First-principles data

baddeleyite-type HfO$_{2}$, tungsten on the hafnium site adjacent to strontium on the hafnium site (WHf–SrHf), charge -1, spin 1/2, about C1 symmetry, nucleus: Sr with 7 O at 2.28 to 2.46 Å, part of the defect, 3.32 Å from the atom with the most spin
functional: r2SCAN on HSE06 geometries
⁸⁷Sr quadrupolar coupling constant C$_{Q}$: 46.8 MHz
net unpaired spin inside the atomic Voronoi polyhedron: 0.000 electrons

tetragonal TiSrO$_{3}$ (No. 140), silver on the titanium site (AgTi), charge -2, spin 1/2, about Ci symmetry, nucleus: Sr with 12 O at 2.54 to 3.13 Å, 3.41 Å from the atom with the most spin, mean of 4 alike
functional: hybrid DFT (HSE06)
remark: some of the distortion may be the host's own
⁸⁷Sr quadrupolar coupling constant C$_{Q}$: -18.0 MHz
EFG asymmetry parameter η: 0.88
net unpaired spin inside the atomic Voronoi polyhedron: -0.001 electrons
d-projected spin magnetization within the atom's PAW sphere: -0.001 electrons